PET-MAD, on structures that it relaxed and DFT didn't gives the (001) surface of YZrGe (space group I4/mmm) (remark: on (001), nearest to Y) a co-adsorption energy of neighbouring NH3 fragments from a machine-learning interatomic potential at its own optimised geometries of -0.92 eV.